First-principles data

Compound, Space group, Theory, Remark, Formation energy [eV/atom]
Cu2SnSb, R3m, r²SCAN+SOC, doubtful: it includes the strain energy of another functional's geometry, 0.17
Li2LaBiTe4, P2/m, BEEF-vdW, -, -0.94
YHfP2, R-3m, r²SCAN, -, -1.65
chalcopyrite BeCN2, I-42d, MACE-MPA-0 (machine-learned potential), -, -0.49